Computed values

| Crystal | Space group | Case | Theory | Result |
|---|---|---|---|---|
| CrVCl6 | R3 | - | rev-vdW-DF2 | lattice parameter a 5.989 Å; cell length c 17.06 Å; calculated density 2.967 g/cc; mean nearest-neighbour distance 2.348 Å; mean interlayer spacing ⟨d⟩ 5.686 Å |
| SiGe | R3m | - | PBE | lattice parameter a 3.963 Å; cell length c 38.76 Å |
| GaInO2 | R3m | - | PBE+D3(BJ) | lattice parameter a 3.270 Å; cell length c 19.66 Å; calculated density 5.925 g/cc; mean nearest-neighbour distance 2.043 Å; mean interlayer spacing ⟨d⟩ 6.555 Å |
| β-ZnP2 | P21/c | Ag substituting for Zn (site 1 of 2), 6.25% Ag | PBE | lattice parameter a 8.965 Å; unit-cell edge length b 7.339 Å; cell length c 7.551 Å; mean distance between the dopant and its 4 nearest neighbours 2.479 Å; relative variation of the volume per atom 0.384 % |
| Sn3Si2 | R-3m | - | PBEsol | lattice parameter a 4.311 Å; cell length c 52.96 Å |
| TiHfPb2O6 | R3m | - | PBE | lattice parameter a 5.750 Å; cell length c 14.28 Å; calculated density 8.973 g/cc; mean nearest-neighbour distance 2.073 Å |
| Zn3MgTe4 | I-42m | - | PBEsol | lattice parameter a 6.156 Å; cell length c 12.29 Å; calculated density 5.210 g/cc; mean nearest-neighbour distance 2.645 Å; average bond length from Zn to its 4 closest atoms 2.632 Å |
| Cd2HgS2Se | P3m1 | Mn_Cd defect (next to 4 S), substituted fraction x = 1/8 | PBE | lattice parameter a 4.251 Å; cell length c 10.42 Å; mean distance between the dopant and its 4 nearest neighbours 2.447 Å; relative variation of the volume per atom -1.633 % |
| PbSiGe2 | R3m | - | PBE | lattice parameter a 4.227 Å; cell length c 21.17 Å; calculated density 5.788 g/cc; mean nearest-neighbour distance 2.514 Å; shortest interatomic distance d_min 2.411 Å |
| ZrTiCN | P4/mmm | Mo_Ti defect, substituted fraction x = 1/8 | r²SCAN | lattice parameter a 3.207 Å; cell length c 4.430 Å; mean distance between the dopant and its 6 nearest neighbours 2.312 Å; relative variation of the volume per atom -0.039 % |
| MoN | P63/mmc | As_N defect, substituted fraction x = 1/16 | r²SCAN | lattice parameter a 2.892 Å; cell length c 11.54 Å; mean distance between the dopant and its 6 nearest neighbours 2.373 Å; relative variation of the volume per atom 4.186 % |
| AlGaAs2 | P3m1 | - | PBEsol | lattice parameter a 4.001 Å; cell length c 6.577 Å; calculated density 4.489 g/cc; mean nearest-neighbour distance 2.453 Å; average bond length from As to its 4 closest atoms 2.456 Å |